Formula & Symmetry & Case & Theory & Remark & Result \\
\hline
Mg2Ta3O8 & C2/m & - & vdW-DF2 & doubtful: a missing or small moment may come from starting with too little spin, or none & density of states within about 0.4 eV of the Fermi energy 0.260 states/eV per atom \\
TiNbSi4 & C2/m & - & DFT (r2SCAN) & - & density of states within about 0.4 eV of the Fermi energy 0.386 states/eV per atom \\
CrPt4 & P-1 & -2.4% biaxial strain in the (100) plane & DFT (PBEsol) & - & density of states within about 0.4 eV of the Fermi energy 1.170 states/eV per atom; largest local magnetic moment (spin contribution) 2.043 μ_B; energy relative to the unstrained structure 20.94 meV/atom; average in-plane stress (σxx + σyy)/2 (tensile > 0) -9.891 GPa \\
SmS2 & P21/c & - & DFT (PBEsol) & - & density of states within about 0.4 eV of the Fermi energy 2.360 states/eV per atom; electron spin polarization in an energy window around EF 94.69 %; largest local magnetic moment (spin contribution) 5.266 μ_B \\
PbCu2O3 & Pmmn & - & DFT (LDA) & - & density of states within about 0.4 eV of the Fermi energy 0.344 states/eV per atom \\
Cu2NBr & P-6m2 & - & AM05 & - & density of states within about 0.4 eV of the Fermi energy 0.362 states/eV per atom \\
Y6AgIn5 & Cmmm & +1.6% uniaxial strain along [001], other dimensions held & DFT (PBEsol) & - & density of states within about 0.4 eV of the Fermi energy 0.668 states/eV per atom \\
CoNi5S8 & F-43m & +2.4% uniaxial strain along [110] & WC & - & density of states within about 0.4 eV of the Fermi energy 0.601 states/eV per atom \\